First-principles data

(101)-oriented PtAu4 surface (space group I4/m), film thickness 3.4 Å / AM05 / work function φ 4.99 eV
(110)-oriented AuAgIn surface (space group I4mm), film thickness 6.7 Å / r2SCAN / work function φ 4.30 eV
palladium selenite, point defect H_O (3-fold site) in a sheet, 1-in-18 replacement / PBEsol (remark: doubtful) / work function φ 4.91 eV
(10-10)-oriented MgLaZn surface (space group P-62m), film thickness 6.4 Å / r2SCAN / work function φ 2.71 eV